Computed values

compound	symmetry	case	functional	remark	ionisation energy [eV]
Ba2GeO4	I4/mmm	(001) surface, 12.9 Å film	HSE06	-	3.8
Ga2In2Se5Te	Cm, #8	two-dimensional (2D) nanosheet, 2 layers thick	BEEF-vdW	doubtful	5.9
TiZrHf3Se10	-	two-dimensional (2D) nanosheet	HSE06	-	6.0
Sc2S2BrI	Pmm2, #25	two-dimensional (2D) nanosheet, 2 layers thick	HSE06+D3	doubtful	6.7